| compound | symmetry | functional | lightness in the CIE L*a*b* color space | a* | colour coordinate b* | C* (CIELAB color) |
|---|---|---|---|---|---|---|
| Au₃AgSr₂Ge₄ | P4̄m2 | r2SCAN | 76 | 6 | 14 | 15 |
| Rh₂Y₃Si₃ | Cmcm | r2SCAN | 72 | 1 | 3 | 3 |